First-principles data

formula & symmetry & theory & Rashba coefficient of the valence edge in r2SCAN [eV Å] & valley splitting of the valence edge in r2SCAN [meV] \\
\hline
CdIn2Te3 & P3m1, No. 156 & r2SCAN with spin-orbit coupling & 0.17 & 0.000 \\
Rb4HfBi2S & Pm, No. 6 & r2SCAN with spin-orbit coupling & 1.10 & 0.000 \\